iridium (Fm-3m), N_i migration, at 1 bar N2, assuming a dilute solution and no compound formation
functional: r2SCAN+rVV10 + harmonic transition-state theory on rescaled r2SCAN geometries and vibrations
remark: the same calculation in r2SCAN missed its lab check on diffusivities
log₁₀[Φ/(atoms m⁻¹ s⁻¹)] at 100 °C: -51.9
log₁₀[Φ/(atoms m⁻¹ s⁻¹)] at 400 °C: -20.6
log₁₀[Φ/(atoms m⁻¹ s⁻¹)] at 800 °C: -6.1